{"compound": "amorphous Al2O3 film surface with an areal OH density of 7.2/nm²", "system": "1-octanethiol adsorbed, lateral cell area 2.22 nm², under 10 Pa of gas", "method": "transition-state theory on HSE06-D3(BJ)//r²SCAN+rVV10", "remark": "not checked against measurements; one patch of a glass that a learned potential made; the slab has a lower form", "log10 θeq of the intact molecule at 250 °C, neglecting reactions": -2.7}
{"compound": "methylated amorphous SiO2 with 2.8 Si-CH3/nm² and 1.4 OH/nm² (model of SiOCH)", "system": "tricarbonyl(trimethylenemethane)ruthenium adsorbed on a full inhibitor layer of acetic acid (bound by AcOH + OH* → C2H3O2* + H2O; 0.7 per nm²), lateral cell area 1.45 nm², under 10 Pa of gas", "method": "transition-state theory on r²SCAN+rVV10", "remark": "not checked against measurements; one patch of a glass that a learned potential made; the slab may have a lower form; with estimated vibrations", "log10 θeq of the intact molecule at 250 °C, neglecting reactions": -9.4}
{"compound": "non-crystalline Si3N4 with 4.3 surface NH2 and 4.3 surface NH per square nanometer", "system": "RuO4 adsorbed on a full inhibitor layer of benzenethiol (bound by PhSH + NH2* → C6H5S* + NH3; 3.4 per nm²), lateral cell area 1.16 nm², under 10 Pa of gas", "method": "transition-state theory on rev-vdW-DF2//r²SCAN+rVV10", "remark": "not checked against measurements; one patch of a glass that a learned potential made; the slab has a lower form; with estimated vibrations", "log10 θeq of the intact molecule at 250 °C, neglecting reactions": -9.3}
{"compound": "W(110) (clean surface)", "system": "HfCl4 adsorbed on a full inhibitor layer of hexafluoroacetylacetone (enol) (bound by Hhfac → C5HO2F6* + ½ H2; 2.0 per nm²), lateral cell area 1.48 nm², under 10 Pa of gas", "method": "transition-state theory on rev-vdW-DF2//r²SCAN+rVV10", "remark": "not checked against measurements; with estimated vibrations", "log10 θeq of the intact molecule at 250 °C, neglecting reactions": -10.2}
{"compound": "Ru(0001) (clean surface)", "system": "HfCl4 adsorbed on a full inhibitor layer of CF3COOH (bound by CF3COOH → C2O2F3* + ½ H2; 6.3 per nm²), less one molecule per cell,, lateral cell area 1.57 nm², under 10 Pa of gas", "method": "transition-state theory on r²SCAN+rVV10", "remark": "not checked against measurements; with estimated vibrations", "log10 θeq of the intact molecule at 250 °C, neglecting reactions": -10.2}
{"compound": "TiN(100) (clean surface)", "system": "RuO4 adsorbed on a full inhibitor layer of butylphosphonic acid (bound by BuPO3H2 → PC4H10O3* + ½ H2; 5.6 per nm²), less one molecule per cell,, lateral cell area 1.78 nm², under 10 Pa of gas", "method": "transition-state theory on rev-vdW-DF2//r²SCAN+rVV10", "remark": "not checked against measurements; its electronic state is in doubt; the adsorbed precursor is ionized, so this holds only at about one per cell; with estimated vibrations", "log10 θeq of the intact molecule at 250 °C, neglecting reactions": -2.1}
{"compound": "bare Mo(110)", "system": "bis(ethylcyclopentadienyl)ruthenium adsorbed on a full inhibitor layer of ethanol (bound by EtOH → C2H5O* + ½ H2; 5.9 per nm²), 1.54 nm² cell, gas at 10 Pa", "method": "transition-state theory on optB88-vdW//r²SCAN+rVV10", "remark": "not checked against measurements; with estimated vibrations", "log10 θeq of the intact molecule at 250 °C, neglecting reactions": -7.1}
{"compound": "amorphous HfO2 film surface with an areal OH density of 6.7/nm²", "system": "HfCl4 adsorbed on a full inhibitor layer of butylamine (bound by BuNH2 + OH* → C4H10N* + H2O; 4.2 per nm²), lateral cell area 1.19 nm², under 10 Pa of gas", "method": "transition-state theory on rev-vdW-DF2//r²SCAN+rVV10", "remark": "not checked against measurements; it binds more strongly between the inhibitors; one patch of a glass that a learned potential made; rates may be too high at low temperature; with estimated vibrations", "log10 θeq of the intact molecule at 250 °C, neglecting reactions": -10.9}